Y2Al3 [Cmcm] by HSE06 -> density of electronic states g(E) within roughly 0.2 eV on either side of the Fermi level 0.649 states/eV per atom
SrCaPd2Al4Si2 [C2], -2.4% biaxial strain parallel to (100) by PET-OMat-S (machine-learned potential) -> V/N 19 Å³ per atom